Computed values

According to PBEsol, the (101) surface of LaCo2As2 (space group I4/mmm) (3.7 Å film) has a surface formation energy of 1.23 J/m^2.
At the PBEsol level, a (11-20)-oriented BaCa2Mg2In2 surface (space group R-3m, No. 166) (thickness t = 10.2 Å) shows a surface formation energy of 0.72 J/m^2.
According to WC, a (100)-oriented Ti8Si surface (space group I4/mmm, No. 139) (thickness t = 17.2 Å) (remark: doubtful: it includes the strain energy of another functional's geometry) has a surface formation energy of 2.32 J/m^2.
According to HSE03+SOC, the (11-20) surface of GaAl3N3As (space group P3m1) (4.9 Å film) (remark: doubtful: it includes the strain energy of another functional's geometry) has a surface formation energy of 0.95 J/m^2.
According to MACE-MPA-0 (machine-learned potential), the (10-11) surface of Sc2Hf2Zr (space group R-3m) (8.2 Å film) has a surface formation energy of 1.46 J/m^2.
At the PBEsol level, a (100)-oriented Na2BaSiSe4 surface (space group I-42m, No. 121) (thickness t = 3.7 Å) shows a surface formation energy of 0.36 J/m^2.
At the PBEsol level, a (100)-oriented Sr2SnSb2 surface (space group P4/mbm, No. 127) (thickness t = 12.3 Å) shows a surface formation energy of 0.47 J/m^2.
At the r²SCAN+SOC level, a (010)-oriented Mg3RhGa2 surface (space group Immm, No. 71) (thickness t = 8.8 Å) (remark: doubtful: it includes the strain energy of another functional's geometry) shows a surface formation energy of 1.03 J/m^2.
According to HSE06, the (010) surface of YWN3 (space group Pmc21) (17.7 Å film) has a surface formation energy of 1.01 J/m^2.
According to HSE06, a (10-10)-oriented Ti2ZnN MAX phase surface (thickness t = 10.3 Å) (remark: doubtful: it includes the strain energy of another functional's geometry) has a surface formation energy of 2.44 J/m^2.
At the r2SCAN level, a (001)-oriented Co2Ni surface (space group I41/amd, No. 141) (thickness t = 15.5 Å) (remark: doubtful: it includes the strain energy of another functional's geometry) shows a surface formation energy of 2.44 J/m^2.
According to HSE06, the (110) surface of Ta8Cr (space group I4/mmm) (20.6 Å film) (remark: doubtful: it includes the strain energy of another functional's geometry) has a surface formation energy of 2.54 J/m^2.
At the HSE06 level, the (110) surface of IrCo2Ni2Al5 (space group P4mm) (4.1 Å film) (remark: doubtful: it includes the strain energy of another functional's geometry) shows a surface formation energy of 1.84 J/m^2.
According to PBEsol, the (100) surface of FeCo5Ni12 (space group Cmmm) (10.4 Å film) has a surface formation energy of 2.78 J/m^2.
At the SevenNet-l3i5 (machine-learned potential) level, a (11-20)-oriented V4AlC2P surface (space group P-6m2, No. 187) (thickness t = 4.4 Å) shows a surface formation energy of 2.42 J/m^2.
According to BEEF-vdW, a (010)-oriented Ca3Pd2Sn3 surface (space group C2/m, No. 12) (thickness t = 11.5 Å) (remark: doubtful: it includes the strain energy of another functional's geometry) has a surface formation energy of 1.01 J/m^2.
At the HSEsol level, a (001)-oriented TiV3 surface (space group Cmcm, No. 63) (thickness t = 4.2 Å) (remark: doubtful: it includes the strain energy of another functional's geometry) shows a surface formation energy of 2.26 J/m^2.
At the HSE06 level, a (11-20)-oriented CdSnO3 surface (space group R3c, No. 161) (thickness t = 5.5 Å) shows a surface formation energy of 1.03 J/m^2.
According to HSE06, a (100)-oriented AuIn8 surface (space group I4/mmm, No. 139) (thickness t = 19.6 Å) (remark: doubtful: it includes the strain energy of another functional's geometry) has a surface formation energy of 0.39 J/m^2.
According to MACE-MPA-0 (machine-learned potential), a (010)-oriented MgTiAu4 surface (space group Cmmm, No. 65) (thickness t = 12.9 Å) has a surface formation energy of 1.09 J/m^2.
At the PBEsol level, the (11-20) surface of RbLi2YCl6 (space group R-3) (9.7 Å film) shows a surface formation energy of 0.25 J/m^2.
At the HISS level, the (001) surface of YAu4 (space group C2/m) (9.4 Å film) (remark: doubtful: it includes the strain energy of another functional's geometry) shows a surface formation energy of 1.20 J/m^2.
At the PBEsol level, a (100)-oriented Ti2V3Si4 surface (space group P21/c, No. 14) (thickness t = 12.1 Å) shows a surface formation energy of 2.36 J/m^2.
At the HISS level, the (11-20) surface of HfTi2SiC4 (space group P3m1) (5.0 Å film) (remark: doubtful: it includes the strain energy of another functional's geometry) shows a surface formation energy of 2.09 J/m^2.